Computed values

1. Ag2GeTe2S (Cmc21), (201) surface: r2SCAN+rVV10 (remark: perhaps lowered by a distortion) surface energy 0.3 J/m2
2. tetragonal GaGe2Sb (I-42d, No. 122), interstitial O atom: r2SCAN+rVV10 volume that one added O atom takes up 13.9 Å³, change of the cell's net moment with one O atom added 0.00 μB
3. cubic In2CdS4: HSE06 with spin-orbit coupling excess of the least direct gap over the band gap by HSE06 with spin-orbit coupling 0.12 eV, narrowing of HSE06's band gap by spin-orbit coupling 0.00 eV
4. antiperovskite InTi3C: r2SCAN elongation of the equilibrium shape 1, flatness of the equilibrium shape 1, share of the equilibrium shape on its main form of face 60.9 %, mean surface energy of the equilibrium shape 2.17 J/m², formation energy of a 5 nm particle -0.380 eV per atom, sphericity of the equilibrium shape 0.93
5. thortveitite-type Sc2Ge2O7 (C2/m), neutral O vacancy: HSE06 change of the net moment by a vacancy 0.00 μB
6. rhombohedral AlZn3AsS3 (R3m, No. 160), (11-20) slab: r2SCAN ionization potential 5.8 eV
7. monoclinic GaScO3 (C2/m, No. 12): r2SCAN density 4.58 g/cm³, energy above competing phases 1 meV/atom, cohesive energy 6.02 eV/atom
8. monoclinic WCoPb2O6 (C2/m, No. 12): r2SCAN+U formation energy -1.7 eV/atom
9. trigonal Bi3Te4 (P-3m1, No. 164): rev-vdW-DF2 magnetic moment 0.0 μB/atom
10. hexagonal SnKAs (P63mc, No. 186), (10-10) slab: r2SCAN surface energy 0.5 J/m2
11. orthorhombic Nb2MgO6 (Pbcn, No. 60), (010) slab: r2SCAN surface energy 1.1 J/m2
12. tetragonal Zn2TeS (I-42d, No. 122): HSE06 calculated least direct gap 2.58 eV, calculated band gap with spin-orbit coupling 2.44 eV [observed: ZnS0.5Te0.5 (alloy): band gap = 2.36 eV]
13. trigonal InNi8Tl7Na8F48 (P312, No. 149), (10-11) slab: r2SCAN surface energy 0.5 J/m2
14. tetragonal SnHgAg2Se4 (I-42m, No. 121), (001) slab: r2SCAN (remark: on (001), next to Ag and Se) barrier to splitting gaseous H2 in r2SCAN 1.693 eV, energy of H2's fragments side by side in r2SCAN 1.60 eV, transition-state energy for splitting H2 in r2SCAN 1.69 eV
15. cubic CuPt6Pd (Fm-3m, No. 225), (110) slab: r2SCAN work function 5.2 eV
16. L12 Pt3Ti (Pm-3m, No. 221): r2SCAN bulk modulus 259 GPa
17. alpha-VNaO3: r2SCAN formation energy -2.5 eV/atom [observed: formation enthalpy = -1151 kJ/mol (298 K)]
18. hcp Cu (P63/mmc), (10-10) surface: r2SCAN+rVV10 surface energy 1.9 J/m2 [observed: Cu (Fm-3m): mean surface energy = 1.7 J/m² (approximate, solid-vapour)]
19. orthorhombic Zn2IrCa (Pnma, No. 62): r2SCAN formation energy -0.4 eV/atom
20. sillenite-type TiBi12O20: r2SCAN depth of the self-trapped hole's level 0.95 eV, hole self-trapping energy 0.26 eV
21. LN-type SnZnO3, (01-15) slab: r2SCAN (remark: may be polar) surface energy 1.6 J/m2
22. monoclinic Bi3SbTe6 (P21/m, No. 11), (20-5) slab: r2SCAN (remark: may be polar) surface energy 0.1 J/m2
23. η-MgZn2 (P63/mmc), (10-10) surface: r2SCAN+rVV10 surface energy 1.1 J/m2
24. hexagonal AlRu3Gd2 (P63/mmc, No. 194): r2SCAN volume 18 Å³/atom